- amorphous Al2O3 with 7.2 F per nm², reaction Al(CO)2* + 3 F* → Al vacancy + AlF3(CO)2(g) at a top Al atom (originally bonded to 2 O and 2 F), 1.11 nm² cell: HSE06-D3(BJ)//r2SCAN+rVV10 (remark: not checked against measurements; a state may be metastable; one patch of a glass that a learned potential made; the surface is metastable, as it has a lower form) E_des(etch product) 1.84 eV
- amorphous-state AlF3, reaction AlH2* + F* → Al vacancy + AlH2F(g) at a top Al atom (originally bonded to 5 F), 1.39 nm² slab cell: r2SCAN+rVV10 (remark: not checked against measurements; a state may be metastable; one site of one small amorphous model) E_des(etch product) 3.76 eV